Calculated properties

formula	space group	system	theory	remark	result	expt.
gamma-AlTi	P4/mmm, tetragonal	-	r2SCAN meta-GGA	-	mass per unit volume 3.871 g/cc; average nearest-neighbor distance 2.810 angstrom; a-axis lattice constant 2.810 angstrom; unit cell dimension c 4.066 angstrom; mean bond length between the Ti site and its 12 nearest neighbours 2.832 angstrom	AlTi (tetragonal P4/mmm): a = 2.831, c = 4.067 Å (phase in multiphase Ta-doped Ti-Al alloy, XRD Rietveld refinement); AlTi (γ, P4/mmm): density = 3.7 g/cm³
hexagonal AuAgBa2Sb2	P-6m2, hexagonal	-	r2SCAN meta-GGA	-	mass per unit volume 7.219 g/cc; average nearest-neighbor distance 3.070 angstrom; a-axis lattice constant 4.827 angstrom; unit cell dimension c 9.381 angstrom; mean bond length between the Sb site and its 3 nearest neighbours 2.787 angstrom	-
GeO2	Pna21	-	r2SCAN meta-GGA	-	mass per unit volume 3.754 g/cc; a-axis lattice constant 5.153 angstrom; unit cell dimension c 5.054 angstrom	GeO2 (phase not stated): density = 4.228 g/cm³ (298 K)
MnInAl	P42/mmc	-	DFT (PBEsol)	not the ground state	mass per unit volume 6.070 g/cc; average nearest-neighbor distance 2.604 angstrom; a-axis lattice constant 4.423 angstrom; unit cell dimension c 5.502 angstrom; mean bond length between the In site and its 6 nearest neighbours 2.653 angstrom	-
trigonal TaZr2Se4Te2	P3m1, trigonal	-	r²SCAN+D3(BJ)	-	mass per unit volume 6.637 g/cc; average nearest-neighbor distance 2.701 angstrom; a-axis lattice constant 3.750 angstrom; unit cell dimension c 19.19 angstrom; mean bond length between the Zr site and its 6 nearest neighbours 2.728 angstrom	-
orthorhombic W2TaTiSi2	Fmm2, orthorhombic	-	r2SCAN meta-GGA	-	mass per unit volume 12.11 g/cc; average nearest-neighbor distance 2.542 angstrom; a-axis lattice constant 4.979 angstrom; lattice parameter b 8.565 angstrom; unit cell dimension c 8.397 angstrom; mean bond length between the Ti site and its 15 nearest neighbours 2.944 angstrom	-
TaNi2	Fd-3m	-	r2SCAN meta-GGA	-	mass per unit volume 13.10 g/cc; average nearest-neighbor distance 2.510 angstrom; a-axis lattice constant 6.714 angstrom; mean bond length between the Ta site and its 16 nearest neighbours 2.814 angstrom	-
rhombohedral Cd5S4Te	R3m, rhombohedral	-	r2SCAN meta-GGA	-	mass per unit volume 4.998 g/cc; average nearest-neighbor distance 2.570 angstrom; a-axis lattice constant 4.250 angstrom; unit cell dimension c 52.11 angstrom; mean bond length between the Cd site and its 4 nearest neighbours 2.608 angstrom	-
monoclinic Y3SrSi4	Cm, monoclinic	-	r2SCAN meta-GGA	-	mass per unit volume 4.219 g/cc; average nearest-neighbor distance 2.736 angstrom; a-axis lattice constant 8.783 angstrom; lattice parameter b 7.764 angstrom; unit cell dimension c 5.816 angstrom; interaxial angle β in the conventional cell 112.1 degrees	-
rhombohedral Zn2CdMg2Se5	R3m, rhombohedral	-	HSE06 hybrid DFT	-	mass per unit volume 4.459 g/cc; average nearest-neighbor distance 2.526 angstrom; a-axis lattice constant 4.162 angstrom; unit cell dimension c 51.13 angstrom; mean bond length between the Se site and its 4 nearest neighbours 2.553 angstrom	-
tetragonal B2GaAl2N5	I-4m2, tetragonal	-	r2SCAN meta-GGA	-	mass per unit volume 4.132 g/cc; average nearest-neighbor distance 1.741 angstrom; a-axis lattice constant 2.864 angstrom; unit cell dimension c 21.10 angstrom; mean bond length between the B site and its 4 nearest neighbours 1.665 angstrom	-
tetragonal ZnCd3Mg2S6	P-4m2, tetragonal	-	r2SCAN meta-GGA	-	mass per unit volume 3.803 g/cc; average nearest-neighbor distance 2.451 angstrom; a-axis lattice constant 4.039 angstrom; unit cell dimension c 17.22 angstrom; mean bond length between the S site and its 4 nearest neighbours 2.479 angstrom	-
monoclinic GaHgCuTe3	Cm, monoclinic	-	r2SCAN meta-GGA	-	mass per unit volume 6.645 g/cc; average nearest-neighbor distance 2.618 angstrom; a-axis lattice constant 14.53 angstrom; lattice parameter b 4.374 angstrom; unit cell dimension c 6.239 angstrom; interaxial angle β in the conventional cell 115.4 degrees	-
BiSc2AlN4	Pmmm	-	r2SCAN meta-GGA	-	mass per unit volume 6.586 g/cc; average nearest-neighbor distance 2.177 angstrom; a-axis lattice constant 3.149 angstrom; lattice parameter b 4.709 angstrom; unit cell dimension c 6.495 angstrom; mean bond length between the Bi site and its 6 nearest neighbours 2.446 angstrom	-
tetragonal AgPd2Hf	P4/mmm, tetragonal	-	r2SCAN meta-GGA	-	mass per unit volume 12.38 g/cc; average nearest-neighbor distance 2.797 angstrom; a-axis lattice constant 4.417 angstrom; unit cell dimension c 3.433 angstrom; mean bond length between the Hf site and its 12 nearest neighbours 2.906 angstrom	-
tetragonal RuCa2N2	I4/mmm, tetragonal	-	r2SCAN meta-GGA	-	mass per unit volume 4.310 g/cc; average nearest-neighbor distance 2.091 angstrom; a-axis lattice constant 3.633 angstrom; unit cell dimension c 12.22 angstrom; mean bond length between the Ca site and its 5 nearest neighbours 2.553 angstrom	-
SnZn4SSe4	R3m	-	r2SCAN meta-GGA	-	mass per unit volume 4.969 g/cc; average nearest-neighbor distance 2.462 angstrom; a-axis lattice constant 3.981 angstrom; unit cell dimension c 53.19 angstrom; mean bond length between the Sn site and its 4 nearest neighbours 2.903 angstrom	-
monoclinic B2Al2PSb2As	C2, monoclinic	-	HSE06 hybrid DFT	-	mass per unit volume 4.463 g/cc; average nearest-neighbor distance 2.209 angstrom; a-axis lattice constant 7.517 angstrom; lattice parameter b 11.13 angstrom; unit cell dimension c 5.314 angstrom; interaxial angle β in the conventional cell 134.6 degrees	-
rhombohedral NiTi3Ta2	R-3m, rhombohedral	-	r2SCAN meta-GGA	-	mass per unit volume 9.658 g/cc; average nearest-neighbor distance 2.637 angstrom; a-axis lattice constant 5.333 angstrom; unit cell dimension c 11.81 angstrom; mean bond length between the Ti site and its 6 nearest neighbours 2.611 angstrom	-
tetragonal Ag2SrP2	I4/mmm, tetragonal	-	r2SCAN meta-GGA	-	mass per unit volume 6.027 g/cc; average nearest-neighbor distance 2.631 angstrom; a-axis lattice constant 4.323 angstrom; unit cell dimension c 10.77 angstrom; mean bond length between the Ag site and its 4 nearest neighbours 2.660 angstrom	-
trigonal Be7MgS5Se3	P3m1, trigonal	-	r2SCAN meta-GGA	-	mass per unit volume 3.064 g/cc; average nearest-neighbor distance 2.154 angstrom; a-axis lattice constant 3.582 angstrom; unit cell dimension c 23.64 angstrom; mean bond length between the Mg site and its 4 nearest neighbours 2.362 angstrom	-
Ga4C2SSe	I-4	-	r2SCAN meta-GGA	-	mass per unit volume 5.233 g/cc; average nearest-neighbor distance 2.106 angstrom; a-axis lattice constant 5.154 angstrom; unit cell dimension c 9.890 angstrom; mean bond length between the Ga site and its 2 nearest neighbours 1.987 angstrom	-
ScGeSbS4	R3m	-	r²SCAN+rVV10	-	mass per unit volume 3.878 g/cc; average nearest-neighbor distance 2.556 angstrom; a-axis lattice constant 3.739 angstrom; unit cell dimension c 39.01 angstrom; avg. 1NN shell distance (S site) 2.646 angstrom	-
FeC2N2SeS	Cm	-	r²SCAN+rVV10	not the ground state	mass per unit volume 3.006 g/cc; average nearest-neighbor distance 1.442 angstrom; a-axis lattice constant 10.66 angstrom; lattice parameter b 3.764 angstrom; unit cell dimension c 6.160 angstrom; interaxial angle β in the conventional cell 102.0 degrees	-
trigonal Ti2Zr3VN6	P-3m1, trigonal	-	r2SCAN meta-GGA	-	mass per unit volume 6.557 g/cc; average nearest-neighbor distance 2.174 angstrom; a-axis lattice constant 3.125 angstrom; unit cell dimension c 15.10 angstrom; mean bond length between the V site and its 6 nearest neighbours 2.134 angstrom	-
monoclinic YO2	C2/m, monoclinic	-	r2SCAN meta-GGA	-	mass per unit volume 5.201 g/cc; average nearest-neighbor distance 1.988 angstrom; a-axis lattice constant 6.702 angstrom; lattice parameter b 3.750 angstrom; unit cell dimension c 6.187 angstrom; interaxial angle β in the conventional cell 96.77 degrees	-
cubic Li3SbS4	P-43m, cubic	biaxially strained by -0.5% in the (001) plane	r2SCAN meta-GGA	-	mass per unit volume 2.607 g/cc; average nearest-neighbor distance 2.382 angstrom; shortest Sb–X distance (X in the first shell) 2.354 angstrom; longest center-to-vertex distance in the Sb coordination polyhedron 2.354 angstrom; strain perpendicular to the (001) plane 0.562 %	-
orthorhombic GeC3	Imm2, orthorhombic	-	r2SCAN meta-GGA	-	mass per unit volume 5.196 g/cc; average nearest-neighbor distance 1.638 angstrom; a-axis lattice constant 2.844 angstrom; lattice parameter b 9.673 angstrom; unit cell dimension c 5.049 angstrom; mean Ge–neighbor distance (4 nearest neighbors) 1.951 angstrom	-
orthorhombic Ga3NiMg2	Pmm2, orthorhombic	-	r2SCAN meta-GGA	-	mass per unit volume 5.292 g/cc; average nearest-neighbor distance 2.526 angstrom; a-axis lattice constant 3.170 angstrom; lattice parameter b 4.205 angstrom; unit cell dimension c 7.451 angstrom; mean bond length between the Ni site and its 11 nearest neighbours 2.764 angstrom	-
cubic MnCrNb2	Fm-3m, cubic	uniaxial strain ε = -1% along [001]	r2SCAN meta-GGA	-	mass per unit volume 8.467 g/cc; average nearest-neighbor distance 2.652 angstrom; shortest Cr–X distance (X in the first shell) 2.652 angstrom; longest center-to-vertex distance in the Cr coordination polyhedron 2.652 angstrom; mean transverse strain ε_trans 0.244 %	-
trigonal MoHfSe2Te2	P3m1, trigonal	-	r²SCAN+rVV10	-	mass per unit volume 7.525 g/cc; average nearest-neighbor distance 2.669 angstrom; a-axis lattice constant 3.654 angstrom; unit cell dimension c 13.12 angstrom; mean bond length between the Mo site and its 6 nearest neighbours 2.670 angstrom	-
triclinic Ta4AsP7	P1, triclinic	-	r2SCAN meta-GGA	-	mass per unit volume 8.671 g/cc; average nearest-neighbor distance 2.473 angstrom; a-axis lattice constant 4.751 angstrom; lattice parameter b 6.604 angstrom; unit cell dimension c 6.857 angstrom; average distance between each P atom and its closest neighbour 2.446 angstrom	-